Calculated properties

compound & case & theory & remark & energy to move a solute from an interstitial site in bulk Al$_{3}$Sc to the AlN fracture surface (negative if bound) [eV] \\
\hline
C in an interstitial site at the N-terminated wurtzite-AlN(000-1)/Al$_{3}$Sc(111) coincidence interface & one solute atom per 1.16 nm², matched at 4:13 surface cells, rotated by 13.9°, AlN strained by 3.2% and 3.2% & r²SCAN & not checked against measurements; an idealized interface, with no sites tried inside the AlN; the conductor would break within itself first; the fracture surfaces are metastable; includes a transfer of charge that parted faces wouldn't have & -2.02 \\